Computed values

Task: estimate the RPBE on r²SCAN geometries result for the vanadium interstitial in hexagonal Ti2AlN (P63/mmc).
Answer: magnetic moment of V 0.85 μB